DFT results

| Compound | Symmetry | Case | Method | Remark | Result |
|---|---|---|---|---|---|
| monoclinic zirconium dioxide | P21/c, monoclinic | complex formed by a vacancy on the O sublattice and Zr-site Sc (V_O–Sc_Zr), charge -1, on the O site with 4 Zr at 2.15 to 2.27 Å, atom: Zr with 6 O at 2.07 to 2.23 Å, 2.2 Å from the defect | PBEsol ΔSCF on r²SCAN geometries | such values missed their lab check, which had only other elements | Zr 3d core-level shift relative to the perfect crystal -1.06 eV |
| F on O's site in amorphous In-Zn oxide (In:Zn = 5:1) | - | charge +1, as a fluoride ion, with F bonded to Zn at 2.13 Å, In at 2.26 Å, In at 2.29 Å | r2SCAN | a learned potential made the glass | highest defect-mode frequency in the harmonic, fixed-host approximation 294 cm-1; Bader charge of that F -0.81 e |
| an intermediate of the gas-phase ligand exchange Rh(Me-amd)(CO)2 + AlCl3 → RhCl(CO)2 + Al(Me-amd)Cl2 | - | singlet, with both the old and the new bonds; Me-amd: N,N'-dimethylacetamidinate | ωB97X-D3(BJ) | - | relative entropy at 298 K and 1 bar (vs. separated reactants) -189.5 J/(mol K); Hirshfeld fragment charge (first reactant) 0.27 e |
| amorphous In-Ga-Zn oxide (In:Ga:Zn = 2:1:3) | - | 10 non-hydroxyl O atoms (those within 4 Å of the defect) at interstitial H (charge -1; as a hydroxyl; nearest metals Zn at 2.5 Å, In at 2.7 Å, Zn at 2.7 Å, Zn at 2.8 Å and In at 3.1 Å) | r2SCAN | not checked against measurements; a learned potential made the glass; metals trap two of the electrons, and in HSE06 such forms are almost never as stable as charge +1; includes a lasting rearrangement of the glass; without the cell's charged background, about 0.2 eV higher per unit of positive charge | average initial-state O 1s core-level binding energy shift relative to the same atoms in the defect-free structure -0.05 eV |
| hydrolytic Si–F scission in Si(OH)3-F by H3O⁺ under acidic aqueous conditions | - | associative pathway, 4 additional explicit waters, etchant concentration 1 mol/L | LC-ωPBE-D3(BJ)/SMD//B3LYP-D4 | this method missed its lab check; probably too high, as the hydronium must stay beside the bond | relative Gibbs energy of the pre-reactive complex (25 °C, separated reactants as zero) 21.2 kJ mol⁻¹; Gibbs free energy of the first transition state (Si-O bond formation) relative to the separated reactants at 25 °C 51.3 kJ mol⁻¹; G_rel of the intermediate (adduct, 25 °C, separated reactants as reference) 42.3 kJ mol⁻¹; ΔG(TS2, Si–F cleavage + 3 H transfers) vs. separated reactants at 25 °C 89.1 kJ mol⁻¹; ΔGPC relative to isolated reactants (T = 25 °C) 49.3 kJ mol⁻¹ |
| the gas-phase protolysis Si(CH3)4 + CH3CH2OH → Si(CH3)3(OCH2CH3) + CH4 | - | - | ωB97M-V//ωB97X-D3(BJ) | this method missed its lab check on activation energies | enthalpy of activation at 298 K (singlet pathway, from separated reactants) 184.5 kJ mol⁻¹ |
| the product complex of the gas-phase ligand exchange MoO2F2 + SiH(CH3)3 → MoH(O)2F + SiF(CH3)3 | - | singlet | ωB97M-V//ωB97X-D3(BJ) | not checked against measurements | enthalpy change from the free reactants at 298 K -72.1 kJ mol⁻¹ |
| amorphous In-Ga-Zn oxide (In:Ga:Zn = 1:2:1) | - | O atom (neighbours Ga at 1.85 Å (which has 4 O), Ga at 1.87 Å (5 O), Zn at 2.00 Å (4 O), Ga at 2.14 Å (5 O)), defect-free, quenched sample 7, 1 eV broadening, energy scale calibrated to ZnO's measured peak | r²SCAN with half a core hole | such values missed their lab check; a learned potential made the glass | O K-edge absorption onset at a cross section of 0.25 Mb 533.34 eV; O K-edge XAS intensity-weighted average energy (IWAE, 528–548 eV) 539.65 eV; O K-edge XANES peak energy (peak 1 of 3) 536.7 eV; O K-edge XAS peak position (peak 2 of 3) 539.7 eV; oxygen K-edge NEXAFS peak position (3rd peak out of 3) 544.1 eV |
| amorphous In-Ga-Zn-O (In:Ga:Zn = 2:1:2) | - | Zn atom (bonded to 4 O; 3.33 Å from the defect) at an O vacancy holding one H (charge +1; as H on metal; the missing O was bonded to 1 In, 1 Ga and 1 Zn; nearest metals Ga at 1.7 Å, In at 2.3 Å, Zn at 2.4 Å, In at 3.3 Å and Zn at 3.3 Å) | HSE06 on r²SCAN geometries | such values missed their lab check; a learned potential made the glass; the sign means little, as η is near 1 | ⁶⁷Zn quadrupolar coupling constant C_Q 10.8 MHz |
| amorphous In-Ga-Zn-O (In:Ga:Zn = 2:3:1) | - | O atom (bonded to 1 In, 1 Ga and 1 Zn at 1.90 to 2.15 Å), sample 3, generated by quenching, no defect introduced | LAK on r²SCAN geometries | such values missed their lab check; a learned potential made the glass | ¹⁷O quadrupolar coupling constant C_Q 2.61 MHz |
| TiAl | P4/mmm | L10 structure, in shear on (001) along [100], other stresses relaxed | r2SCAN | - | G (small strain) 124 GPa |
| interstitial La atom in amorphous hydrogenated silicon carbonitride, a-SiCN:H, containing 21 at.% H | - | energetically preferred site of each cell, arithmetic mean over cells | HSE06 on r²SCAN geometries | not checked against measurements; the glass is a bond-switching model; the guest binds to a flaw of the glass in some cells | (+/3+) defect level above the top of the valence band 0.46 eV; (0/+) defect level above the top of the valence band 2.96 eV |
| NF3 on amorphous HfO2 (6.7 F per nm²) | - | coverage 0.84 per nm², reacted: split into NO (with O from the surface, unbound) and 3 × F (on Hf), 3 F-N bonds opened | HSE06-D3//r²SCAN+rVV10 | not checked against measurements; one small patch, and a learned potential made the glass; the surface is metastable, as it has a lower form; other products may be lower | adsorption energy of the reacted state relative to the gas-phase molecule (negative if exothermic) -4.67 eV |
| CO* → C* + O* on F-precovered Ru(0001) (11.8 F atoms/nm²) | - | supercell area of 1.02 nm² | harmonic transition-state theory on RPBE//rev-vdW-DF2 | the barrier may be far too high, as the path may not begin at the reactant's lowest pose | log10 of the forward rate constant in s⁻¹ at 200 °C -30.7; log10 of the forward rate constant in s⁻¹ at 300 °C -23.3; log10 of the forward rate constant in s⁻¹ at 400 °C -18.1; log10 of the site-normalized backward rate constant in s⁻¹ at unit coverages, 300 °C -1.2; log10(sr) at 300 °C, with sr the reactive sticking coefficient without blocking by the layer -32.1 |
| near-interfacial In_i defect in an a-Al2O3/a-InGaZn4O7 stack | - | z = 0.7 Å into a-InGaZn4O7 (z = 0 at interface 2), nearest bonded atoms 5 O at q = +3 and 5 O at q = +1 | HSE06 | one site in one model; one charge is only metastable; the glass itself may hold the carrier; includes a wider rearrangement of the stack; the defect moves or rebonds away from this site; not converged with the cell's size; this method missed its lab check | +3/+1 CTL referenced to the VBM of amorphous Al2O3 2.94 eV; (+3/+1) charge transition level below the CBM of amorphous Al2O3 2.50 eV |
| (0001) face of beta-Si3N4 bearing 6.0 NH2 and 6.0 NH species per square nanometre | - | Cl atom (in Cl3H5HfN3Ti; bonded to Ti; accepting 2 H bonds from N) of the adsorbed product of the step Hf-N-H* + TiCl4 → Hf-N-TiCl3* + HCl (earlier: HfCl4 binds at N-H and loses Cl as HCl, then NH3 replaces the grafted group's Cl with NH2, releasing HCl (three times)), adsorbate coverage of 0.67 per nm² | r²SCAN ΔSCF on r²SCAN+rVV10 geometries | its lab check passed, but had no case like this; the product may have lower forms | EB(Cl 2p3/2) (adsorbate-free surface E_vac = 0, calibrated to one experimental line) 201.26 eV |
| bcc tantalum | - | substitutional P (P_Ta) | r2SCAN | the same calculation in PBEsol missed its lab check | defect relaxation volume -5.8 Å^3; slope of the defect formation energy versus biaxial strain in the (110) plane (tensile positive) 70 meV/%; dE_f/dε (uniaxial stress ∥ [100], tensile ε > 0) 18 meV/% |
| H_i defect in amorphous In-Ge oxide, cation ratio In:Ge = 5:1 | - | averaged over samples | HSE06 (relaxed in HSE06) + transition-state theory with r²SCAN prefactors | a learned potential made the glass; the activation energy is too high, to judge by measurements on In-Ga-Zn oxides | log10 of the defect diffusion coefficient in cm²/s at 100 °C, with the Fermi level at the CBM and trapping at charge -1 -16.7; log10 of the defect diffusion coefficient in cm²/s at 200 °C, with the Fermi level at the CBM and trapping at charge -1 -13.6; log10 of the defect diffusion coefficient in cm²/s at 300 °C, with the Fermi level at the CBM and trapping at charge -1 -11.5; log10 of the defect diffusion coefficient in cm²/s at 400 °C, with the Fermi level at the CBM and trapping at charge -1 -10.1 |
| amorphous In-Ga-Zn-O (In:Ga:Zn = 1:4:1) | - | Ga atom (bonded to 5 O; 3.84 Å from the defect) at an O vacancy (charge +2; the missing O was bonded to 1 In, 2 Ga and 1 Zn; nearest metals In at 2.4 Å, Ga at 2.5 Å, Zn at 2.7 Å, Ga at 2.8 Å and Zn at 3.2 Å) | r2SCAN | such values missed their lab check; a learned potential made the glass; includes a lasting rearrangement of the glass | ⁷¹Ga quadrupole coupling constant (C_Q) -20.3 MHz; ηQ 0.45 |
| diamond cubic silicon | Fd-3m, cubic | complex formed by the Co interstitial and substitutional Zn (Co_i–Zn_Si), spin state with total moment 0 μB for defect charge +1 and 1 μB for defect charge 0 | r2SCAN | the spin is unsure; may be a broken-symmetry spin state; one charge would lose its carrier to a band | offset ΔQ of the potential energy curve minima for charge states +1 and 0 1.04 amu^½ Å; maximum atomic displacement between charge states +1 and 0 0.06 Å |
| RuO4/Ni(111), clean surface | - | non-dissociative adsorption, θ = 1.20 nm⁻² | r²SCAN+rVV10 | - | shortest bond length between an Ru atom of the adsorbate and an Ni atom of the surface 2.59 Å; shortest bond length between an O atom of the adsorbate and an Ni atom of the surface 1.91 Å; largest-magnitude change in Ru-O bond length on adsorption (signed) 0.294 Å |
| 2H-aluminum nitride | - | Al-site Ta (Ta_Al), spin state with total moment 0 μB for defect charge +2 and 1 μB for defect charge +1 | r2SCAN | such values missed their lab check | relaxation energy in charge state +2, from the equilibrium geometry of charge state +1 0.82 eV; Huang–Rhys factor for lattice relaxation after the charge-state change +1 → +2, evaluated in charge state +2 18; 1D effective phonon energy ħΩ, charge +2, +2/+1 CCD 39 meV; relaxation energy in charge state +1, from the equilibrium geometry of charge state +2 0.78 eV; Huang–Rhys factor for lattice relaxation after the charge-state change +2 → +1, evaluated in charge state +1 18; 1D effective phonon energy ħΩ, charge +1, +2/+1 CCD 36 meV |
| the reaction W(C6H6)2(g) + 15/2 O2(g) → W(s) + C6H6(g) + 6 CO2(g) + 3 H2O(g) | - | - | ωB97M-V with measured sublimation enthalpies | this method missed its lab check | ΔrH(298 K) -34.95 eV |
| α-cristobalite SiO2(101) terminated by 4.9 non-geminal single silanol groups per nm² | - | reaction O-Ni(iPr-amd)* + H2 → O-NiH* + HiPr-amd (co-reactant's ligand exchange; following O-H* + Ni(iPr-amd)2 → O-Ni(iPr-amd)* + HiPr-amd; the grafted Ni is bonded to one O and one OH of the surface; iPr-amd = N,N'-diisopropylacetamidinato), 1.63 nm² supercell | HSE06-D3(BJ)//r²SCAN+rVV10 | r2SCAN+rVV10 missed its lab check on barriers; a spin crossing wasn't calculated; the reference surface isn't in its lowest form; the reference surface relaxed to a lower form; the saddle may be that of another motion | transition-state energy relative to the separated reactants 0.62 eV; reverse activation barrier measured from the adsorbed final state 1.08 eV; maximum uphill energy along the full pathway through desorption, from any state to any later one 1.60 eV |